DFT results

According to DFT-r2SCAN, monoclinic AgNb$_{3}$O$_{9}$Zn (space group Cc) has a V/N of 12.4 Å³ per atom.